Computed values

When Ge4Si3C (R3m) is calculated with GFN1-xTB (tight binding), the density of states within about 0.4 eV of the Fermi energy is 0.106 states/eV per atom.
When Cr substituting for V in VCuO4 (Imma) (25% Cr) is calculated with rev-vdW-DF2, the density of states within about 0.4 eV of the Fermi energy is 0.347 states/eV per atom, the spin polarization around the Fermi energy is 8.63 %, the total spin magnetic moment of the cell is 0.877 μ_B and the maximum site-projected spin moment is 0.205 μ_B.
When a cadmium-on-indium substitution (12-fold site) in LaRhIn<sub>5</sub> intermetallic (P4/mmm, No. 123) (substituted fraction x = 1/20) is calculated with r²SCAN, the density of states within about 0.4 eV of the Fermi energy is 0.332 states/eV per atom.
When ordered Mg<sub>0.875</sub>Zn<sub>0.125</sub> (P-6m2, No. 187) is calculated with PW91 (remark: doubtful), the density of states within about 0.4 eV of the Fermi energy is 0.364 states/eV per atom.
When Al9In3S14 (Pm) is calculated with optB88-vdW, the density of states within about 0.4 eV of the Fermi energy is 0.157 states/eV per atom.
We ran DFT-LDA on Ca1 O6 Sr1 Ta1 V1 (Pmmm, No. 47) and found that its density of states within about 0.4 eV of the Fermi energy is 0.267 states/eV per atom, its spin polarization around the Fermi energy is 49.68 % and its maximum site-projected spin moment is 1.453 μ_B.
When a zirconium-on-titanium substitution in copper titanium sulfide CuTi<sub>2</sub>S<sub>4</sub> (I4<sub>1</sub>/amd, No. 141) (substituted fraction x = 1/8) is calculated with GGA-PBE (remark: doubtful), the density of states within about 0.4 eV of the Fermi energy is 0.450 states/eV per atom.
We ran r²SCAN on a neutral C vacancy in Nb6CN2 (P-3m1) (36-atom cell) and found that its density of states within about 0.4 eV of the Fermi energy is 0.491 states/eV per atom.
When an oxygen-on-nitrogen substitution in C3 N1 Ti4 (Pm-3m, No. 221) (substituted fraction x = 1/4) is calculated with GGA-PBE, the density of states within about 0.4 eV of the Fermi energy is 0.262 states/eV per atom.
We ran GGA-PBE on a sodium-on-magnesium substitution (next to 12 Mg) in Mg<sub>7</sub>V intermetallic (Fm-3m, No. 225) (with 14.3% sodium) (remark: not the ground state) and found that its density of states within about 0.4 eV of the Fermi energy is 0.608 states/eV per atom, its spin polarization around the Fermi energy is -2.43 %, its total spin magnetic moment of the cell is 2.791 μ_B and its maximum site-projected spin moment is 2.538 μ_B.
We ran r²SCAN on a neutral Ca vacancy in CaRuN2 (R3m) (28-atom cell) and found that its density of states within about 0.4 eV of the Fermi energy is 0.523 states/eV per atom.
When a neutral vacant nitrogen site in vanadium molybdenum nitride VMoN<sub>2</sub> (P6<sub>3</sub>/mmc, No. 194) (32 atoms per supercell) is calculated with r²SCAN, the density of states within about 0.4 eV of the Fermi energy is 0.469 states/eV per atom.
We ran r²SCAN on an oxygen-on-nitrogen substitution (next to 6 Hf) in ordered Hf<sub>0.6</sub>Zr<sub>0.4</sub>N (C2/m, No. 12) (substituted fraction x = 1/15) and found that its density of states within about 0.4 eV of the Fermi energy is 0.310 states/eV per atom.
When a tin-on-aluminum substitution (site 2 of 2) in ordered Al<sub>0.75</sub>In<sub>0.25</sub> (I4/mmm, No. 139) (substituted fraction x = 1/24) is calculated with GGA-PBE, the density of states within about 0.4 eV of the Fermi energy is 0.441 states/eV per atom.
We ran GGA-PBEsol on a carbon-on-nitrogen substitution in scandium tantalum nitride ScTaN<sub>2</sub> (P6<sub>3</sub>/mmc, No. 194) (substituted fraction x = 1/16) and found that its density of states within about 0.4 eV of the Fermi energy is 0.147 states/eV per atom.
We ran GGA-PBEsol on an oxygen-on-nitrogen substitution (site 1 of 2) in β-dichromium nitride (P-31m, No. 162) (substituted fraction x = 1/9) and found that its density of states within about 0.4 eV of the Fermi energy is 1.060 states/eV per atom.